We ran SCAN+rVV10 on GdY3Sc4O12 in #6 (remark: doubtful: it includes the strain energy of another functional's geometry) and found that its energy of mixing ΔE_mix (reference states: GdScO3 and YScO3, both in space group Pnma) is 0.385 meV atom⁻¹.